Calculated properties

reaction SiI3OC(CH3)(CHC(CH3)(O))* → SiI2OC(CH3)(CHC(CH3)(O))* + I* at the Ni/Si-terminated NiSi(010) surface, with lattice constants b < a < c by rev-vdW-DF2 (remark: the barrier may be too low, as DFT didn't follow the whole path; it probably has a faster way to split) → d_TS(Si-I), breaking bond 2.83 Å, abs(ν_imag) at the TS, rigid slab 74 cm⁻¹, net QTAIM charge on the adsorbate in the transition state -2.39 e, ΔZPE‡ (forward) -0.02 eV